Calculations on cubic YbPdCu4 in F-43m with r²SCAN (remark: without LO-TO splitting) yield a highest zone-center phonon of 299 cm-1.
With r²SCAN, we obtain for hexagonal RbAgS in P63/mmc (remark: without LO-TO splitting) a highest zone-center phonon of 193 cm-1.
Calculations on monoclinic Zn2Ge2Bi3As in C2 (on the lattice of Zn2Sn2Bi3As) with r²SCAN (remark: without LO-TO splitting) yield a highest zone-center phonon of 199 cm-1.
Calculations on In2SnPb in I-4m2 (+1% uniaxial strain along [010]) with PBEsol (remark: without LO-TO splitting) yield a highest zone-center phonon of 104 cm-1.